Computed values

TiC in P63/mmc, (0001) surface, 8.6 Å film; GGA-PBE; computed band gap: 0.40 eV